RhSn3 (space group Cmce) by DFT-r2SCAN -> density of electronic states at εF 0.29 per eV per atom
YbZn11 (space group No. 141) by DFT-r2SCAN -> density of electronic states at εF 0.21 per eV per atom
La14Ru3Pt6 (space group No. 156) by DFT-r2SCAN -> density of electronic states at εF 0.89 per eV per atom
Cu2Ag5Zn4 (space group No. 12) by DFT-r2SCAN -> density of electronic states at εF 0.26 per eV per atom
TlOsOBr4 (space group C2/m) by r²SCAN+rVV10 -> density of electronic states at εF 0.36 per eV per atom
Ba2LaCu3O7 (space group No. 99) by DFT-r2SCAN -> density of electronic states at εF 0.095 per eV per atom
Y4AsPTe2 (space group P2/m) by r²SCAN+rVV10 -> density of electronic states at εF 0.38 per eV per atom
Sc4GaN3 (space group No. 194) by DFT-r2SCAN -> density of electronic states at εF 0.23 per eV per atom